When the gas-phase dissociative electron attachment e⁻ + SiCl2(NHtBu) → SiCl2 + NHtBu⁻ is calculated with CCSD(T)//ωB97X-D3(BJ) (remark: not checked against measurements), the reaction threshold energy from thermochemistry at 0 K is 1.74 eV.